DFT results

When γ-lithium beryllium silicate is calculated with DFT (r2SCAN), the first-neighbor distance r(Be–O) is 1.63 Å, the first-neighbor distance r(Si–O) is 1.63 Å and the first-neighbor distance r(Li–O) is 1.92 Å.